Simulation summary

When orthorhombic Al4 Mo3 Rh1 in Cmmm (in the Ru₃RhAl₄ lattice) is calculated with LDA, the density of states within about 0.2 eV of the Fermi energy is 0.672 states/eV per atom.